First-principles data

Formula, Symmetry, Case, Theory, Remark, Result
La3AgSiSe7, P63, -, DFT (r2SCAN), -, strongest infrared line wavenumber 392 cm^-1; absolute infrared intensity of the most intense band 640 km/mol; IR intensity summed over all modes 3368 km/mol; highest longitudinal-optic (LO) polar mode frequency 447 cm^-1
Cs4O17Si4U3, "Cm, #8", -, hybrid DFT (HSE06), -, ion-clamped dielectric constant 3.02; index of refraction 1.74; birefringence δ 0.118; reflectance R (hν < Eg) 0.073; electronic polarizability volume 48.3 Å³ per formula unit
Ag2BaP2Sr, "P-3m1, #164", holes, r2SCAN + SOC, "The undoped crystal's own electrons and holes change the coefficient by 10 μV/K or more up to 10¹⁹ per cm³ at 600 K and up to 10¹⁹ at 900 K, and the second set's often at heavier doping and lower temperature too. Those values hang on the gap, and on giving electrons and holes the same relaxation time. r2SCAN usually makes a gap too narrow. HSE06 gives these bands a gap of 0.72 eV", thermopower at 300 K for a doping level of 1e+18 cm⁻³ 375 μV K⁻¹; thermopower at 300 K for a doping level of 1e+19 cm⁻³ 194 μV K⁻¹; thermopower at 300 K for a doping level of 1e+20 cm⁻³ 62 μV K⁻¹
Gd2GeCl2, P-3m1, at 600 K, r2SCAN+rVV10, -, cubic-to-harmonic force ratio in percent at classical thermal displacements 29; four-phonon share of heat-carrying phonon scattering in per cent 11; percentage contribution of tunneling to thermal conductivity 3
La2Pd2O7, Fd-3m, -, DFT (r2SCAN), -, specific heat capacity at constant volume cV (T = 298 K) 0.359 kJ/(kg K)
Bi3FSr5, "I4/mcm, #140", electrons, r2SCAN + SOC, "The undoped crystal's own electrons and holes change the coefficient by 10 μV/K or more up to 10¹⁸ per cm³ at 300 K, up to 10¹⁹ at 600 K and up to 10²⁰ at 900 K, and the second set's often at heavier doping and lower temperature too. Those values, of which some even have their sign reversed, hang on the gap, and on giving electrons and holes the same relaxation time. r2SCAN usually makes a gap too narrow. HSE06 gives these bands a gap of 0.01 eV", thermopower at 900 K for a doping level of 1e+18 cm⁻³ 14 μV K⁻¹; thermopower at 900 K for a doping level of 1e+19 cm⁻³ -77 μV K⁻¹; thermopower at 900 K for a doping level of 1e+20 cm⁻³ -192 μV K⁻¹; thermopower at 900 K for a doping level of 1e+21 cm⁻³ -78 μV K⁻¹
Al4CdO7, "C2/c, #15", electrons, r2SCAN + SOC, -, thermopower at 600 K for a doping level of 1e+18 cm⁻³ -473 μV K⁻¹; thermopower at 600 K for a doping level of 1e+19 cm⁻³ -278 μV K⁻¹; thermopower at 600 K for a doping level of 1e+20 cm⁻³ -110 μV K⁻¹
Ca2O6SbY, "Pc, #7", T/K = 300, DFT (r2SCAN), -, median mean free path of heat-carrying phonons 2.4 nm; median group velocity of heat-carrying phonons 2.7 km s⁻¹; median phonon lifetime (heat-carrying modes) 1.0 ps
AsRhTe, "P2_13, #198", T/K = 600, DFT (r2SCAN), -, median mean free path of heat-carrying phonons 42 nm; median group velocity of heat-carrying phonons 2.7 km s⁻¹; median phonon lifetime (heat-carrying modes) 14 ps
neodymium oxysulfide, "P-3m1, #164", -, DFT (r2SCAN), -, strongest infrared line wavenumber 350 cm^-1; absolute infrared intensity of the most intense band 1905 km/mol; IR intensity summed over all modes 3875 km/mol; highest longitudinal-optic (LO) polar mode frequency 533 cm^-1
KBe2(BO3)F2, R32, holes, r2SCAN + SOC, -, thermopower at 300 K for a doping level of 1e+18 cm⁻³ 728 μV K⁻¹; thermopower at 300 K for a doping level of 1e+19 cm⁻³ 529 μV K⁻¹; thermopower at 300 K for a doping level of 1e+20 cm⁻³ 332 μV K⁻¹; thermopower at 300 K for a doping level of 1e+21 cm⁻³ 139 μV K⁻¹
Sc8As4PS3, R-3m, -, DFT (r2SCAN), -, "a-axis plasma energy 4.4 eV; ħω_p,c 4.5 eV"
CaO6SnW, "P-31c, #163", T/K = 600, DFT (r2SCAN), -, cubic-to-harmonic force ratio in percent at classical thermal displacements 21; four-phonon share of heat-carrying phonon scattering in per cent 9; percentage contribution of tunneling to thermal conductivity 19
Ca2O6TaV, "P-1, #2", -, r2SCAN+U and HSE06, -, highest longitudinal-optic (LO) polar mode frequency 779 cm^-1
Mn5O13Sr5, "P4/m, #83", T/K = 300, r2SCAN+U, -, 50% quantile of the κL-weighted phonon frequency distribution 69 cm^-1; 90% quantile of the κL-weighted phonon frequency distribution 263 cm^-1
AgSb2O6, C2/m, -, hybrid DFT (HSE06), -, ion-clamped dielectric constant 5.09; index of refraction 2.26; birefringence δ 0.433; reflectance R (hν < Eg) 0.149; electronic polarizability volume 15.8 Å³ per formula unit
AlGa2MnS6, "C2/c, #15", -, DFT (r2SCAN), -, Mn RMS displacement per axis at 298 K 0.091 angstrom; Ga RMS displacement per axis at 298 K 0.088 angstrom; Al RMS displacement per axis at 298 K 0.091 angstrom; S RMS displacement per axis at 298 K 0.096 angstrom
Ba2LaO6Ta, "C2/m, #12", electrons, HSE06 + SOC, -, thermopower at 600 K for a doping level of 1e+18 cm⁻³ -667 μV K⁻¹; thermopower at 600 K for a doping level of 1e+19 cm⁻³ -469 μV K⁻¹; thermopower at 600 K for a doping level of 1e+20 cm⁻³ -275 μV K⁻¹; thermopower at 600 K for a doping level of 1e+21 cm⁻³ -119 μV K⁻¹
La2ZnO4, C2/m, holes, HSE06 + SOC, -, thermopower at 300 K for a doping level of 1e+18 cm⁻³ 710 μV K⁻¹; thermopower at 300 K for a doping level of 1e+19 cm⁻³ 512 μV K⁻¹; thermopower at 300 K for a doping level of 1e+20 cm⁻³ 318 μV K⁻¹; thermopower at 300 K for a doping level of 1e+21 cm⁻³ 141 μV K⁻¹
half-Heusler ErPdSb, -, holes, hybrid DFT (HSE06), -, thermopower at 300 K for a doping level of 1e+18 cm⁻³ 408 μV K⁻¹; thermopower at 300 K for a doping level of 1e+19 cm⁻³ 217 μV K⁻¹; thermopower at 300 K for a doping level of 1e+20 cm⁻³ 71 μV K⁻¹
O6ScY3, "R-3, #148", -, DFT (r2SCAN), -, mean static relative permittivity εs 12.9; average polar phonon energy 77 meV; average phonon energy ⟨ħω⟩ 42 meV
stannite Cu2HgGeS4, I-42m, at 300 K, DFT (r2SCAN), -, lattice contribution to the thermal conductivity parallel to a 2.0 W/(m K); LTC along the b-axis 2.0 W/(m K); κL along c 1.1 W/(m K)
CaCu5-type YFe5, P6/mmm, -, DFT (r2SCAN), -, mean force-constant self-term for Y 109 N/m; mean force-constant self-term for Fe 127 N/m
barium platinate, "P6_3mc, #186", -, DFT (r2SCAN), -, average phonon frequency of the Ba atoms 91 cm^-1; average phonon frequency of the Pt atoms 192 cm^-1; average phonon frequency of the O atoms 437 cm^-1
Al2Se4Sr, "Cccm, #66", -, r2SCAN and r2SCAN+rVV10, -, ion-clamped dielectric constant 4.98; ionic part of the relative permittivity 3.63; index of refraction 2.23; birefringence δ 0.152; reflectance R (hν < Eg) 0.145; electronic polarizability volume 25.3 Å³ per formula unit
GaInMg3O6, "R3m, #160", -, DFT (r2SCAN), signs depend on the cell's orientation, electronic contribution to the electro-optic coefficient r33 0.26 pm/V; electronic contribution to the electro-optic coefficient r22 0.07 pm/V; electronic contribution to the electro-optic coefficient r51 -0.03 pm/V; electronic contribution to the electro-optic coefficient r13 -0.03 pm/V
GaNbPt, "F-43m, #216", T/K = 300, DFT (r2SCAN), -, median mean free path of heat-carrying phonons 80 nm; median group velocity of heat-carrying phonons 2.4 km s⁻¹; median phonon lifetime (heat-carrying modes) 25 ps
Ba3N4O9Si6, "P3, #143", T/K = 600, DFT (r2SCAN), -, "single-grain lattice thermal conductivity κl (a axis, 100 nm grain) 2.0 W/(m K); lattice thermal conductivity along the b axis within a single 100 nm grain 2.0 W/(m K); c-axis lattice thermal conductivity of a single 100 nm grain 1.2 W/(m K)"
lanthanum vanadate, "I4_1/a, #88", -, DFT (r2SCAN), -, average phonon frequency of the La atoms 127 cm^-1; average phonon frequency of the V atoms 411 cm^-1; average phonon frequency of the O atoms 414 cm^-1
KLiSe, P4/nmm, -, DFT (r2SCAN), -, vibrational Helmholtz free energy at 50 K 32 meV per atom; vibrational Helmholtz free energy at 100 K 28 meV per atom; vibrational Helmholtz free energy at 200 K 8 meV per atom; vibrational Helmholtz free energy at 298 K -22 meV per atom; vibrational Helmholtz free energy at 600 K -157 meV per atom; vibrational Helmholtz free energy at 1000 K -395 meV per atom
Bi2BrHoO4, "P4/mmm, #123", electrons, r2SCAN + SOC, -, thermopower at 900 K for a doping level of 1e+18 cm⁻³ -487 μV K⁻¹; thermopower at 900 K for a doping level of 1e+19 cm⁻³ -292 μV K⁻¹; thermopower at 900 K for a doping level of 1e+20 cm⁻³ -122 μV K⁻¹
GaInO3 II, -, T/K = 600, DFT (r2SCAN), -, cubic-to-harmonic force ratio in percent at classical thermal displacements 23; four-phonon share of heat-carrying phonon scattering in per cent 7; percentage contribution of tunneling to thermal conductivity 5